Calculated properties

compound; space group; functional; remark; result
SrCoF4; P2_1, #4; r²SCAN+U; -; ΔEf -3.28 eV/atom
lithium vanadium diphosphate (LiVP2O7); P2_1, #4; r²SCAN+U; -; "effective hole mass along a direction 3° from the a axis 6.3 m_0; hole effective mass along b 14 m_0; mh at 3° to the (001) plane normal 21 m_0"
Ba6Au5Ge; Cmmm, #65; r²SCAN; -; "real permittivity ε′ at 633 nm -4.6; imaginary part of the relative permittivity at 633 nm 7.0"
Y4Mg3Rh2; P2/m, #10; r²SCAN; -; "rigidity modulus 24.5 GPa; tensile modulus 63.3 GPa; Poisson's ratio ν 0.29; density 4.70 g/cc; B 50.6 GPa; universal anisotropy factor AU 0.43"
ThZr2F12; C2/m, #12; HSE; -; "calculated minimum direct energy gap 8.13 eV; calculated Eg^SOC 8.10 eV; calculated SOC-corrected minimum direct gap 8.14 eV"
Sc4CuIn3; P4/mmm; r²SCAN; metallic, and in good metals electrons carry most of the heat; "K/G 1.94; longitudinal sound velocity 4.72 km/s; speed of sound (transverse waves) 2.61 km/s; average speed of sound 2.91 km/s; characteristic Debye temperature Θ 314 K; minimum lattice thermal conductivity 0.73 W/mK"
ordered Ba0.5Ca0.5HPO4; P2_1/c, #14; r²SCAN + spin-orbit coupling; -; "valence-band spin splitting Δv 0.00 meV; valence-band spin-splitting constant 0.00 eV Å; spin splitting ΔCB 0.00 meV; conduction-band spin-splitting coefficient α 0.00 eV Å"
Y2InAl2; P4/mbm, #127; r²SCAN; -; "nearest-neighbour Al–Al distance 2.60 Å; nearest-neighbour In–Al distance 2.83 Å; nearest-neighbour Y–Al distance 3.08 Å"
Li8PuO6; R-3; r²SCAN; -; "ab-plane hole mass 42 m_0; hole effective mass along [001] 14 m_0"
Nb2Ni3Pt3; R32, #155; r²SCAN; -; "mean Nb Bader volume 12.6 Å3; mean Ni Bader volume 11.7 Å3; mean Pt Bader volume 17.7 Å3"
caesium hypophosphite (CsH2PO2); Pnma, #62; r²SCAN; -; "number of electrons in occupied 2p states per O atom 5.1; barycentre of the filled part of the O 2p band referenced to the valence band edge Ev -1.62 eV"
C8H6ClN3O2S4; P-1, #2; r²SCAN+rVV10; -; "nearest-neighbour C–H distance 1.09 Å; nearest-neighbour C–N distance 1.16 Å; nearest-neighbour C–O distance 1.23 Å; nearest-neighbour C–C distance 1.41 Å; nearest-neighbour O–S distance 1.52 Å; nearest-neighbour N–S distance 1.62 Å"